DFT results

According to HSE06, AgAu₄Sr [P-6m2] has a calculated bandgap energy of 0.00 eV.